Calculated properties

Q: What does r²SCAN+D3(BJ)-ATM give for cubic KNaLiAlH6 (No. 216)?
A: The electron effective mass is 0.51 m0.

Q: What does PBEsol give for rhombohedral NaBrCl2 (No. 166)?
A: The electron effective mass is 0.83 m0.

Task: estimate the r2SCAN result for monoclinic Cu4Fe2SiGeS8 (No. 6) (remark: doubtful).
Answer: electron effective mass 1.61 m0

Q: What does AK13 give for tetragonal Ba4Hf3SnO12 (No. 123)?
A: The electron effective mass is 0.62 m0.

Task: estimate the r2SCAN result for monoclinic ScPS2Se2 (No. 5).
Answer: electron effective mass 1.02 m0

Q: What does r2SCAN give for rhombohedral BaSrS2O6 (No. 148) (remark: doubtful: two programs disagree under PBEsol)?
A: The electron effective mass is 1.58 m0.

Task: estimate the r2SCAN result for monoclinic Sr2LuSbO6 (No. 12).
Answer: electron effective mass 0.39 m0

Task: estimate the r²SCAN-L result for GaAlB2N4 (Pm) (remark: doubtful).
Answer: electron effective mass 0.47 m0

Q: What does r²SCAN+D4 give for orthorhombic BaAl2Se4 (No. 40)?
A: The electron effective mass is 0.77 m0.

Task: estimate the r²SCAN+rVV10 result for SrLa2TiO6 (R-3) (remark: doubtful).
Answer: electron effective mass 1.96 m0

Task: estimate the PBEsol result for rhombohedral BaCaTi2O6 (No. 146) (remark: doubtful).
Answer: electron effective mass 3.76 m0

Task: estimate the r2SCAN result for rhombohedral Pb3CdSe2Te2 (No. 166).
Answer: electron effective mass 0.17 m0